Q: What does r²SCAN on r²SCAN+rVV10 geometries give for a surface Ti atom (bonded to 5 N, and to C of the adsorbate; 0.1 Å above the adsorbate-free surface's top heavy atom) beside intact adsorbed HCHO on clean (100) surface of TiN (coverage 0.86 per nm²)?
A: The Bader charge of Ti (ground state) is 1.89 e and the Bader charge of Ti (with the core hole, counting its charge) is 1.52 e.

Q: What does r²SCAN on r²SCAN+rVV10 geometries give for a surface Ti atom (bonded to 3 O, and to N of the adsorbate; 0.9 Å above the adsorbate-free surface's top heavy atom) beside the adsorbed product of the step Hf(NMe2)3* → Hf(NMe2)2* + NMe2* (earlier: Hf(NMe2)4 dissociates at its bond to NMe2) on bare (101) surface of anatase TiO2 (coverage 0.86 per nm²) (remark: the product may have lower forms; less sure, as electrons probably drifted into a level that the hole pulls down)?
A: The Bader charge of Ti (with the core hole, counting its charge) is 1.91 e.